{"compound": "hydrogen-terminated Si(001)-2×1 surface, in-plane strain +1.5% (positive = tensile)", "system": "neutral Pb atom on Si's site, 2.44 nm² cell", "method": "HSE06-D3(BJ)//r2SCAN+rVV10", "remark": "r2SCAN+rVV10 missed its lab check", "energy of the atom in the sixth layer relative to the ninth layer [eV]": -0.01}
{"compound": "hydrogen-terminated Si(001)-2×1 surface, in-plane strain +3.0% (positive = tensile)", "system": "neutral Te atom on Si's site, 2.51 nm² cell", "method": "HSE06-D3(BJ)//r2SCAN+rVV10", "remark": "r2SCAN+rVV10 missed its lab check; its electronic state is in doubt", "energy of the atom in the sixth layer relative to the ninth layer [eV]": -0.03, "segregation energy from the ninth atomic layer to the top atomic layer, with that site's H released to the gas as ½ H2, negative if favourable [eV]": -1.41}